formula, space group, functional, theoretical direct gap E_g^dir [eV]
tetragonal KBrCl4, "I4/mcm, tetragonal", r2SCAN+rVV10, 2.40